Calculated properties

β-molybdenum disilicide, (0001) face, 6.6 Å film / rev-vdW-DF2 / calculated band gap 0.0 eV
Co2NiSi6 [Immm, #71], (100) face, 5.6 Å film / PBEsol / calculated band gap 0.0 eV
CuIn2 [C2/m] / PBE / calculated band gap 0.0 eV
V2Mn [P-3m1, #164], (0001) face, 10.4 Å film / LDA (remark: doubtful) / calculated band gap 0.0 eV